the austenitic Ni2MnGa(111) surface (a half layer of Ni termination above Mn) was studied in DFT (r2SCAN), where its work function φ equals 4.19 eV.